Calculations on BaSrTa2O6 (P4/mmm) with r2SCAN meta-GGA (remark: doubtful) yield a near-Fermi-level density of states (DOS, window half-width ≈ 0.2 eV) of 0.240 states/eV per atom.
Calculations on scandium gallium nitride (Sc5GaN6) (P2/m, #10) with DFT (PBEsol) yield a heat of formation of -1.75 eV/atom.
Calculations on In2SSe2 (P-3m1, #164) with mBJ yield an electron effective mass of 0.35 m0.
Calculations on K2Mg2SbBi (P4mm, #99) with DFT (PBE) (remark: doubtful) yield a relative permittivity ε_r (electronic contribution, averaged over directions) of 9.347.
Calculations on WAl2 (I41/amd) (at 4 GPa) with DFT (PBE) yield a volume per atom of 14.9 Å^3/atom.
Calculations on a sheet of InGaSe2 with DFT (PBE) (remark: doubtful) yield an electron affinity χ of 4.11 eV.
Calculations on Mg4TeSeS2 (Cm, #8) with revPBE yield an electron effective mass of 0.23 m0.
Calculations on W3MoFe8 (P3m1) (-2% biaxial strain in the (10-10) plane) with SevenNet-0 (machine-learned potential) yield an elastic strain energy of 12.80 meV/atom and an average in-plane stress (tensile positive) of -8.746 GPa.
Calculations on indium aluminum nitride (InAl2N3) (P3m1, #156) with DFT (PBEsol) (remark: doubtful) yield a harmonic mean of the directional hole effective masses of 0.543 m0.
With r2SCAN meta-GGA, we obtain for yttrium scandium indium nitride (YSc4InN6) (Cm, #8) (shear strain of +3.6% between the [010] and [001] directions) (remark: doubtful) a static dielectric constant of 53.3.
Calculations on TiPt2NiSi4 (Pm) (+0.75% uniaxial strain along [010]) with MACE-MPA-0 (machine-learned potential) yield a volume per atom of 14.6 Å^3/atom.
Calculations on Hg3Zn2CdS3Se3 (P31m, #157) with DFT (PBEsol) yield a heat of formation of -0.43 eV/atom.
With DFT (PBEsol), we obtain for AuCu2SbO4 (P2/m) a volume per atom of 13.1 Å^3/atom.
Calculations on CuCo2Pd intermetallic (P4mm, #99) with SevenNet-0 (machine-learned potential) (remark: without LO-TO splitting) yield a highest-frequency Γ mode without LO–TO splitting of 241 cm⁻¹.
Calculations on H4FeMnO4 (P2/m, #10) with rVV10 (remark: not the ground state) yield a volumetric mass density of 3.386 g/cm³, an average nearest-neighbor distance ⟨d_NN⟩ of 1.218 Å, a cell parameter a of 4.584 Å, a unit-cell parameter b of 3.318 Å, a c-axis length of 5.766 Å and a β angle of the conventional unit cell of 90.00 deg.
Calculations on ScFe6Ge6 (P6/mmm) (spins alternating (0001) planes) with DFT (PBE) yield a volumetric mass density of 7.574 g/cm³ and an average nearest-neighbor distance ⟨d_NN⟩ of 2.524 Å.